Simulation summary

GdAuSb (P63/mmc, hexagonal) by r²SCAN → formation energy -0.97 eV/atom